Cr2O3 in R-3c, (01-12) surface, ending in O over Cr, from the bulk band edges / HSE06 / E_vac − E_CBM 2.21 eV [expt.: Cr2O3 (R-3c): electron affinity = 3.93 eV]
(010)-oriented Ga3BN4 surface in #8, Ga3BN4-terminated, with Ga3BN4 beneath, from the bulk band edges / HSE06 / E_vac − E_CBM 2.24 eV
Cd2Si2AsP3 in C2, (11-1) surface, ending in P over Cd, from the bulk band edges / r2SCAN / E_vac − E_CBM 3.87 eV
(10-1)-oriented CaSr5Se6 surface in #12, CaSr5Se6-terminated, with CaSr5Se6 beneath, from the bulk band edges / r2SCAN+rVV10 / E_vac − E_CBM 2.24 eV
(10-10)-oriented 2H β-CuSCN surface, CuSCN-terminated, with CuSCN beneath, from the bulk band edges / r2SCAN / E_vac − E_CBM 2.72 eV
(100)-oriented MgSrB2O5 surface in #14, O-terminated, with O and SrB beneath, from the bulk band edges / HSE06 / E_vac − E_CBM 0.59 eV
(110)-oriented SnZn2SiAs4 surface in #121, terminated by half a plane of Zn, with As beneath, from the bulk band edges / HSE06 / E_vac − E_CBM 4.18 eV
(0001)-oriented MnP2S6 surface in #146, terminated by 3 S, with P beneath, from the bulk band edges / HSE06 / E_vac − E_CBM 5.66 eV
(110)-oriented CrMgO4 surface in #12, terminated by half a plane of O, with half a plane of O and Cr beneath, from the bulk band edges / r2SCAN / E_vac − E_CBM 6.01 eV
(010)-oriented CsNaMoO4·2H2O surface in #19, terminated by half a plane of O, with H, half a plane of O and MoOH beneath, from the bulk band edges / r2SCAN / E_vac − E_CBM 1.92 eV
(001)-oriented Bi2Mg2Ba surface in #139, terminated by half a plane of Ba, with Bi beneath, from the bulk band edges / r2SCAN+rVV10 / E_vac − E_CBM 1.56 eV
(001)-oriented GaAgGeSe4 surface in #82, terminated by half a plane of Ge, with 2 Se beneath, from the bulk band edges / r2SCAN+rVV10 / E_vac − E_CBM 4.21 eV
Mn3Nb(PO4)4 in P1, (01-1) surface, ending in half a plane of O over P and O, from the bulk band edges / HSE06 / E_vac − E_CBM 6.51 eV
(110)-oriented In2Ca3As4 surface in #58, As-terminated, with In, Ca and As beneath, from the bulk band edges / r2SCAN+rVV10 / E_vac − E_CBM 3.85 eV
Pd2OCl2 in I41/amd, (001) surface, ending in half a plane of Pd over Cl, from the bulk band edges / r2SCAN / E_vac − E_CBM 6.07 eV
SrAgTeF in P4/nmm, (101) surface, ending in Te over AgF, from the bulk band edges / r2SCAN / E_vac − E_CBM 3.32 eV
(101)-oriented MnBaSbF surface in #129, Sb-terminated, with MnF beneath, from the bulk band edges / HSE06 / E_vac − E_CBM 3.18 eV
RbLaF4 in Pnma, (100) surface, ending in half a plane of F over F, from the bulk band edges / HSE06 / E_vac − E_CBM 0.41 eV
(100)-oriented Cr4InAuS8 surface in #216, terminated by half a plane of Au, with 2 S beneath, from the bulk band edges / r2SCAN / E_vac − E_CBM 5.40 eV
(11-23)-oriented Ca8SrSb6 surface in #148, terminated by 3 Ca, with 3 Sb beneath, from the bulk band edges / HSE06 / E_vac − E_CBM 1.75 eV
(1-11)-oriented SrCoC2O6 surface in #2, O-terminated, with O and SrCoC2O2 beneath, from the bulk band edges / HSE06 / E_vac − E_CBM 1.62 eV
(001)-oriented NbCrO4 surface in #12, terminated by 2 O, with Cr beneath, from the bulk band edges / HSE06 / E_vac − E_CBM 3.27 eV
SrO2 in C2/c, (111) surface, ending in O over Sr, O and O, from the bulk band edges / r2SCAN / E_vac − E_CBM 0.41 eV
(10-11)-oriented MnZnMgF6 surface in #163, F-terminated, with F, Mn and Zn beneath, from the bulk band edges / r2SCAN+U / E_vac − E_CBM 2.73 eV
(100)-oriented CoCs3Cl5 surface in #140, Cs-terminated, with 2 Cl beneath, from the bulk band edges / r2SCAN+U+rVV10 / E_vac − E_CBM 2.49 eV
(001)-oriented IrNa2K2O4 surface in #14, terminated by half a plane of K, with O, Na2O, KIrO, O, O, KIrO, Na2O, O and 2 K beneath, from the bulk band edges / r2SCAN / E_vac − E_CBM 1.22 eV
Ag2Ga2TeSe3 in C2, (110) surface, ending in Se over Ga, from the bulk band edges / r2SCAN+rVV10 / E_vac − E_CBM 4.87 eV
(20-1)-oriented GeVTe6 surface in #12, Te-terminated, with Te and Te beneath, from the bulk band edges / HSE06 / E_vac − E_CBM 4.41 eV
(10-10)-oriented TaAl3Ca3Si2O14 surface in #150, O-terminated, with Ca beneath, from the bulk band edges / r2SCAN / E_vac − E_CBM 2.57 eV
(001)-oriented orthorhombic Nb2BaO6 surface in #20, terminated by 3 O, with 2 Nb beneath, from the bulk band edges / r2SCAN / E_vac − E_CBM 3.59 eV
(10-11)-oriented Fe3LaBa2O9 surface in #164, terminated by half a plane of FeO2, with O beneath, from the bulk band edges / r2SCAN / E_vac − E_CBM 4.07 eV
(102)-oriented ZnSrPF surface in #129, ZnF-terminated, with SrP beneath, from the bulk band edges / r2SCAN / E_vac − E_CBM 2.62 eV